Crystal & Space group & Theory & Heat of formation [eV per atom] \\
\hline
Gd2MgIrO6 & P21/c & DFT (r2SCAN) & -2.7 \\